Simulation summary

amorphous In-Zn oxide (In:Zn = 5:1), O atom (bonded to 4 In; 2.89 Å from the defect) at interstitial H (charge -1; as H on metal; nearest metals In at 1.7 Å, In at 2.5 Å, In at 3.1 Å, In at 3.3 Å and In at 3.4 Å) by r²SCAN (remark: such values missed their lab check; a learned potential made the glass; usually not the lowest form at this charge; includes a lasting rearrangement of the glass) -> nuclear quadrupole coupling constant C_Q of ¹⁷O 3.62 MHz, quadrupolar asymmetry 0.32
amorphous In-Ga-Zn oxide (In:Ga:Zn = 2:1:2), O atom (bonded to 2 In and 2 Zn; 3.78 Å from the defect) at interstitial H (charge -1; as a hydroxyl; nearest metals In at 2.6 Å, In at 2.6 Å, Zn at 2.8 Å, In at 2.9 Å and Zn at 3.1 Å) by r²SCAN (remark: such values missed their lab check; a learned potential made the glass; it may ionize in a larger cell; metals trap two of the electrons, and in HSE06 such forms are almost never as stable as charge +1) -> nuclear quadrupole coupling constant C_Q of ¹⁷O 1.66 MHz, quadrupolar asymmetry 0.49